According to HSE06, a H interstitial defect next to substitutional La on the Zr site (H_i–La_Zr) in monoclinic zirconia (charge -1, spin 1/2, about C1 symmetry, nucleus: Zr with 7 O at 2.14 to 2.23 Å and 1 H at 2.37 Å, with the most spin) (remark: hardly checked against measurements for such a metal; this charge is never the stable one; the orbital term is left out, and may be large; the isotropic part lacks core polarization) has an axial ⁹¹Zr hyperfine coupling b (A∥ = a + 2b) of -12.4 MHz.